DFT-PBEsol run on tetragonal Hf4FeIr3 in I4/mmm, No. 139 finished: DOS within ~0.4 eV of E_F = 0.693 states/eV per atom, spin polarization around the Fermi energy = 10.25 %, maximum local spin moment = 1.425 μB
PBEsol+SOC run on AlB2-type TaB2 in P6/mmm, No. 191, Y_Ta center, 12.5% Y finished: DOS within ~0.4 eV of E_F = 0.304 states/eV per atom
r2SCAN+SOC run on W5Mo3 in R32 finished: DOS within ~0.4 eV of E_F = 0.451 states/eV per atom
DFT-PBEsol run on rhombohedral Ti2V2CN3 in R-3m, No. 166, P_N center (next to 6 V), 1 in 12 finished: DOS within ~0.4 eV of E_F = 0.437 states/eV per atom, spin polarization around the Fermi energy = 7.63 %, total magnetization of the cell = 1.582 μB, maximum local spin moment = 0.603 μB
vdW-DF3-opt2 run on orthorhombic Ta6NbN7 in Amm2, No. 38 finished: DOS within ~0.4 eV of E_F = 0.073 states/eV per atom
MVS run on orthorhombic Ti2NbCo3 in Imma, No. 74, neutral Ti_Nb center, 24-atom cell finished: DOS within ~0.4 eV of E_F = 0.849 states/eV per atom
DFT-r2SCAN run on monoclinic In4BN2As3 in Cm, No. 8 finished: DOS within ~0.4 eV of E_F = 0.136 states/eV per atom
DFT-r2SCAN run on tetragonal Ta2WAl in P4/mmm, No. 123, neutral V_Al center, 32-atom cell finished: DOS within ~0.4 eV of E_F = 0.577 states/eV per atom
r2SCAN+SOC run on La3Cu2Zn7 in C2/m finished: DOS within ~0.4 eV of E_F = 0.588 states/eV per atom
DFT-r2SCAN run on triclinic In3GaTe3S in P1, No. 1 finished: DOS within ~0.4 eV of E_F = 0.371 states/eV per atom
DFT-r2SCAN run on tetragonal Ti2CrCoPt2Al2 in P-4m2, No. 115, Cu_Pt center (site 1 of 2), 1 in 8 (remark: doubtful) finished: DOS within ~0.4 eV of E_F = 0.462 states/eV per atom, spin polarization around the Fermi energy = 61.74 %, total magnetization of the cell = 3.782 μB, maximum local spin moment = 1.597 μB
DFT-r2SCAN run on rhombohedral Hf2IrAl3 in R-3m, No. 166, neutral Hf_Al center, 24-atom cell finished: DOS within ~0.4 eV of E_F = 0.647 states/eV per atom
MS0 run on trigonal VTa4NbC6 in P3m1, No. 156, neutral v_Nb center, 48-atom cell finished: DOS within ~0.4 eV of E_F = 0.309 states/eV per atom
DFT-PBEsol run on trigonal Sr2Zn6Sn3 in P31m, No. 157, neutral V_Zn center (8-fold site), 33-atom cell finished: DOS within ~0.4 eV of E_F = 0.327 states/eV per atom
DFT-PBEsol run on tetragonal BaFe2C2 in I4/mmm, No. 139, Mn_Fe center, 1 in 10 finished: DOS within ~0.4 eV of E_F = 0.766 states/eV per atom
DFT-PBEsol run on monoclinic BaIrPtS4O2 in C2, No. 5 finished: DOS within ~0.4 eV of E_F = 0.673 states/eV per atom